First-principles data

GFN1-xTB (tight binding) predicts that Ga<sub>5</sub>AlN<sub>6</sub> in R3, #146 (remark: without LO-TO splitting) has a top zone-centre optical mode of 500 1/cm. GGA-PBE predicts that Mo2Fe in Fmmm (remark: doubtful) has an electronic density of states near the Fermi level (within about 0.2 eV) of 0.699 states/eV per atom and a Fermi-surface average of v<sub>F</sub> of 5.214 10⁵ m/s.